Calculated properties

crystal, case, method, remark, onset of the O K-edge absorption (where the cross-section reaches 0.25 Mb) [eV], centroid of the O K-edge absorption (over 528 to 548 eV) [eV], peak energy of the O K-edge absorption (1st of 3 peaks) [eV], peak energy of the O K-edge absorption (2nd of 3 peaks) [eV], peak energy of the O K-edge absorption (3rd of 3 peaks) [eV]
amorphous InGaZnO4, "O atom (neighbours Ga at 1.84 Å (which has 4 O), Ga at 1.84 Å (4 O), Zn at 2.03 Å (4 O); 3.77 Å from the defect) at an O vacancy (charge 0; the missing O was bonded to 1 In and 2 Ga; nearest metals Ga at 1.9 Å, In at 2.2 Å, Ga at 3.0 Å, In at 3.0 Å and Zn at 3.5 Å), 1 eV broadening, energy scale calibrated to ZnO's measured peak", r²SCAN with half a core hole, such values missed their lab check; a learned potential made the glass; includes a lasting rearrangement of the glass, 532.81, 539.16, 537.1, 540.8, 544.4